Simulation summary

La₅Ge₂Bi in No. 140
functional: DFT (r2SCAN)
DOS at E_F with SOC: 0.77 per eV per atom

Mg₂Pt₉Au in No. 123
functional: DFT (r2SCAN)
DOS at E_F with SOC: 0.82 per eV per atom